DFT results

Crystal  Symmetry  Method  Result
N2O3Ti3  Cmcm, No. 63  r²SCAN shifted to the HSE06 gap  RI at 589 nm (along a) 3.03; real part of the refractive index for E ∥ b at 589 nm 2.62; n (E ∥ c, λ = 589 nm) 2.75
O12P2STi2  Cc, No. 9  r²SCAN shifted to the HSE06 gap  refractive index for 589 nm light polarised at an angle of 60° to the a-axis 1.84; real part of the refractive index for E ∥ b at 589 nm 1.87; refractive index (589 nm, 25° from c) 1.87